{"compound": "MnCrS2Br2", "system": "sheet, on the lattice of CoCrS2Br2", "method": "DFT-r2SCAN", "density of states within about 0.2 eV of the Fermi energy [states/eV per atom]": 0.252, "DOS spin polarization near EF [%]": 100, "maximum atom-resolved spin moment [μB]": 3.593}